[DFT (LDA)] NbWSe4 (space group Pmmn): density of states within about 0.4 eV of the Fermi energy = 0.461 states/eV per atom